- trigonal Be2LiNaP2 (space group #164): DFT (LDA) harmonic mean of the directional hole effective masses 0.452 mₑ
- monoclinic GaTaOCl4 (space group #5), two-dimensional (2D) nanosheet, 2-layer: DFT-r2SCAN harmonic mean of the directional hole effective masses 0.665 mₑ
- monoclinic MgSb2F8 (space group #12): N12-SX (remark: doubtful) harmonic mean of the directional hole effective masses 3.137 mₑ
- orthorhombic Zn2Cd3SeTe4 (space group #44): WC harmonic mean of the directional hole effective masses 0.153 mₑ
- rhombohedral RbCsHCl (space group #160): DFT-r2SCAN (remark: doubtful) harmonic mean of the directional hole effective masses 6.661 mₑ
- CsHgFCl2 (space group P21/m): DFT (LDA) (remark: doubtful) harmonic mean of the directional hole effective masses 3.794 mₑ
- orthorhombic TlSbO4 (space group #65): DFT-r2SCAN (remark: doubtful: the gap is so narrow that the bands may be inverted) harmonic mean of the directional hole effective masses 1.691 mₑ
- orthorhombic Sn2Sr5BaTe8 (space group #38): DFT-PBEsol harmonic mean of the directional hole effective masses 0.374 mₑ, mixing energy relative to Ba3SnTe4 and Sr3SnTe4 in the Pmm2 structure 6.230 meV atom⁻¹
- monoclinic Sn3Mg2O8 (space group #12): DFT-PBEsol (remark: doubtful) harmonic mean of the directional hole effective masses 2.111 mₑ
- rhombohedral Au3Rb2CsSb2 (space group #166): r²SCAN+D3(BJ) harmonic mean of the directional hole effective masses 0.492 mₑ
- YTeBr (space group Pmmn): rVV10 harmonic mean of the directional hole effective masses 0.473 mₑ, shear modulus (VRH average) 9.56 GPa, Hill-averaged Young's modulus 25.49 GPa, Voigt-Reuss-Hill Poisson ratio ν_VRH 0.333
- In8Te2Se3S3 (space group Cm), sheet, 1 layer: r²SCAN+D3(BJ) harmonic mean of the directional hole effective masses 0.277 mₑ